Formula & Case & Functional & Remark & Result \\
\hline
bare anatase TiO2(101) & ordered monolayer of the sulfonic acid C10H5F17O3S (R-SO3H → RSO3* + H*, R = 1H,1H,2H,2H-perfluorodecyl, H* on a surface anion) & rev-vdW-DF2 & this kind of calculation missed its lab check & energetically most favorable coverage on a per-molecule basis (out of 2.07, 2.58 and 3.45) 2.58 molecules/nm² \\
bare Al(111) substrate & ordered monolayer of the carboxylic acid C7H6O2 (R-COOH → RCOO* + ½ H2, R = phenyl) & BEEF-vdW on rev-vdW-DF2 geometries & this kind of calculation missed its lab check & energetically most favorable coverage on a per-molecule basis (out of 3.63, 4.15 and 4.84) 4.15 molecules/nm² \\